{"formula": "monoclinic Ca2WO5", "sg": "P2_1/c", "xc": "r2SCAN", "D_calc [g/cm³]": 5.56, "energy relative to competing phases [meV atom⁻¹]": 41, "crystal binding energy relative to isolated atoms [eV per atom]": 6.25}